| Compound | Space group | System | Method | Remark | Formation energy E_f [eV] |
|---|---|---|---|---|---|
| Ge7Si5 | P1 | neutral germanium vacancy defect (next to 2 Ge and 2 Si), supercell of 36 atoms, under germanium-rich conditions | PBE | doubtful: it includes the strain energy of another functional's geometry | 2.7 |